zinc-blende AsGa in F4̄3m, H–vacancy complex (Hᵢ–V_Ga), total magnetization (μB): 2 for q = 0, 1 for q = -1
functional: HSE06
remark: the spin is unsure; from an extrapolated curve; such barriers missed their lab check, and real ones can be far lower
height of the crossing point above the initial-state minimum in the configuration coordinate diagram, electron capture at q = 0: 2.45 eV
activation barrier for capture of an electron at charge 0, Marcus model: 1.72 eV
hole capture barrier Eb (classical, CCD, initial charge state q = -1): 0.00 eV
non-radiative hole-capture barrier by Marcus theory, starting from charge state -1: 0.00 eV

α-quartz SiO2 in P3221, B on Si's site next to P on Si's site, net spin 1 μB at charge -1 and 0 μB at charge -2, in a metastable form at charge -1
functional: r2SCAN
remark: one charge is never the lowest (negative U); the pair isn't bound at some charges; one vibration describes it poorly; such barriers missed their lab check, and real ones can be far lower
height of the crossing point above the initial-state minimum in the configuration coordinate diagram, electron capture at q = -1: 0.26 eV
activation barrier for capture of an electron at charge -1, Marcus model: 0.11 eV
non-radiative hole-capture barrier by Marcus theory, starting from charge state -2: 0.52 eV

β-Ga2O3 in C2/m, vacancy of Ga next to interstitial H, on the Ga site with 4 O neighbours at a mean 1.84 Å, net spin 1 μB at charge +1 and 2 μB at charge 0, in a metastable form at charge +1
functional: DD-r2SCAN
remark: may be a broken-symmetry spin state; one charge is never the lowest (negative U); the spin is unsure; the carrier's state changes on the way, so the curve is extrapolated; from an extrapolated curve; such barriers missed their lab check, and real ones can be far lower
height of the crossing point above the initial-state minimum in the configuration coordinate diagram, electron capture at q = +1: 0.99 eV

4H-CSi, vacancy–N complex (V_C–N_C), hexagonal and quasi-cubic C sites, net spin 0 μB at charge +3 and 1 μB at charge +2, metastable configuration at charge +2
functional: HISS
remark: the pair isn't bound at some charges; from an extrapolated curve; such barriers missed their lab check, and real ones can be far lower
height of the crossing point above the initial-state minimum in the configuration coordinate diagram, electron capture at q = +3: 1.31 eV

zinc-blende SZn, S monovacancy (V_S), total magnetization (μB): 0 for q = 0, 1 for q = -1
functional: HSE06
remark: such barriers missed their lab check, and real ones can be far lower
height of the crossing point above the initial-state minimum in the configuration coordinate diagram, electron capture at q = 0: 0.09 eV

diamond-cubic Ge in Fd3̄m, P–Bi complex (P_Ge–Bi_Ge), total magnetization (μB): 0 for q = +2, 1 for q = +1
functional: DD-r2SCAN
remark: one charge is never the lowest (negative U); the pair isn't bound at some charges; from an extrapolated curve; such barriers missed their lab check, and real ones can be far lower
height of the crossing point above the initial-state minimum in the configuration coordinate diagram, electron capture at q = +2: 0.23 eV
activation barrier for capture of an electron at charge +2, Marcus model: 0.12 eV
non-radiative hole-capture barrier by Marcus theory, starting from charge state +1: 0.00 eV

anatase (O₂Ti), Y substitutional on Ti (Y_Ti), total magnetization (μB): 2 for q = +1, 1 for q = 0
functional: r2SCAN
remark: the same atoms are lower as another defect; the carrier changes its orbital on the way; from an extrapolated curve; such barriers missed their lab check, and real ones can be far lower
height of the crossing point above the initial-state minimum in the configuration coordinate diagram, electron capture at q = +1: 0.30 eV
activation barrier for capture of an electron at charge +1, Marcus model: 0.43 eV

monoclinic O₂Zr, N substitutional on O (N_O), 3-fold Zr-coordinated O site, mean distance 2.09 Å, total magnetic moment 1 μB for q = +4 and 0 μB for q = +3, metastable configuration for q = +3
functional: r2SCAN
remark: it has rearranged away from the named sites; one charge is never the lowest (negative U); the host also self-traps holes; from an extrapolated curve; such barriers missed their lab check, and real ones can be far lower
hole capture barrier Eb (classical, CCD, initial charge state q = +3): 0.06 eV
non-radiative hole-capture barrier by Marcus theory, starting from charge state +3: 0.05 eV